First-principles data

| Formula | Space group | System | Method | Remark | Maximum host-atom displacement [Å] |
|---|---|---|---|---|---|
| Zn6S3Se2Te | Cm | neutral Te_i center, calculated in a cell of 36 atoms | HSE06 | - | 1.643 |
| tetragonal SrNbO3 | - | neutral H_i center, calculated in a cell of 30 atoms | r²SCAN | - | 0.695 |
| BaGa | I4/mmm | neutral C_i center, calculated in a cell of 64 atoms | r²SCAN | - | 0.151 |
| Hg2Zn5Se2Te5 | P1 | neutral Hg_i center, calculated in a cell of 28 atoms | r²SCAN | doubtful: the result may have an error that comes from the set-up or the analysis | 2.634 |
| SrPt3P | C2/m | neutral Pt_i center, calculated in a cell of 30 atoms | r²SCAN | doubtful: the result may have an error that comes from the set-up or the analysis | 1.977 |
| Ga2B5N6As | Cm | neutral Va_N center (site 5 of 6), calculated in a cell of 42 atoms | r²SCAN | - | 0.336 |
| Pb7S4Se3 | P1 | neutral Se_S center (site 3 of 4), calculated in a cell of 28 atoms | PBEsol | - | 0.092 |
| Ta4Cu3 | P6/mmm | neutral Va_Cu center, calculated in a cell of 28 atoms | r²SCAN | - | 0.048 |